First-principles data

CsCdCuSe2 (Cmme), lattice fixed to that of CsMgCuSe2 | DD-RSH-CAM | computed bandgap energy: 3.6 eV
MgZn3STe3 (R3m), lattice fixed to that of CdZn3STe3 | mTASK | computed bandgap energy: 2.7 eV
Zn5S3Te2 (C2), +3% uniaxial strain along [010] | r²SCAN | strain energy: 3.479 meV per atom | longitudinal stress in uniaxial tension (+) or compression (−): 1.681 GPa
CdInPTe (R3m) | r²SCAN | enthalpy of formation: -0.4 eV/atom